Calculated properties

* VWC2 [Pmm2]: PET-MAD-S 1.6 (machine-learned potential) K0 274 GPa
* In2GaAlS6 [P-6m2], P = 1.5 GPa: r2SCAN electron effective mass 0.16 mₑ
* Li2RhGa [F-43m], lattice fixed to that of Li2AuGa: r2SCAN+rVV10 D(E) averaged from about 0.2 eV below to about 0.2 eV above EF 0.344 states/eV per atom, avg. Fermi velocity vF 7.623 10⁵ m/s
* ordered WS1.5Se0.5 [P-3m1], (0001) plane strained biaxially by +2.4%: r2SCAN+rVV10 (remark: without LO-TO splitting) highest-frequency Γ mode without LO–TO splitting 423 1/cm
* HfZrTi2Se8 [P3m1], (0001) plane strained biaxially by +2%: r2SCAN+D3(BJ) a-axis length 3.737 Å, length of lattice vector c 24.08 Å, calculated density 5.686 g/cm3, average nearest-neighbor distance 2.631 Å, smallest first-neighbour distance of titanium 2.593 Å, longest center-to-vertex distance in the Ti coordination polyhedron 2.593 Å
* ZrTiN2Br2 [Pmm2]: LDA frequency of the lowest Γ-point optical mode (negative values denote imaginary frequencies) 56.58 1/cm
* AgGaSn [I4mm], (001) plane strained biaxially by +1%: MACE-MPA-0 (machine-learned potential) ΔE vs. the undeformed cell 0.546 meV/atom, average in-plane stress (tensile positive) 0.390 GPa
* yttrium monobromide (YBr) [P-3m1]: LDA calculated electronic band gap 0.00 eV